gas-phase reaction IrHCl2 → IrCl + HCl; ωB97M(2)//PBE0-D3(BJ) (remark: not checked against measurements; the saddle lies below the separated products); Δ‡H at 298 K (one step) 139.8 kJ/mol
the gas-phase abstraction Ru(C2H5)Cp(CO)2 + CH3 → Ru(C2H4)Cp(CO)2 + CH4; PBE0-D3(BJ)//ωB97X-D3(BJ) (remark: the same calculation in ωB97M-V missed its lab check on activation energies); doublet TS enthalpy relative to isolated reactants (T = 298 K) 25.4 kJ/mol
the gas-phase oxidative addition RhCl(PF3)2 + N2H4 → Rh(NH2)2Cl(PF3)2; PBE0-D3(BJ)//ωB97X-D3(BJ) (remark: the same calculation in ωB97M-V missed its lab check on activation energies; a structure keeps a stray imaginary mode); H(TS) − H(separated reactants) at 298 K on the triplet (S = 1) surface 138.1 kJ/mol
the gas-phase reaction Co(Me-amd)2 → Co(Me-amd)(CH3) + CH3NCNCH3, Me-amd: N,N'-dimethylacetamidinate; PBE0-D3(BJ) (remark: the same calculation in ωB97M-V missed its lab check on main-group barriers; the saddle lies below the separated products; a ground state's spin is unsure; a bond opens before this saddle, over an unknown barrier); one-step enthalpy of activation, 298 K 231.9 kJ/mol; activation entropy of an individual reaction step at 298 K and 1 bar 12 J/(mol K)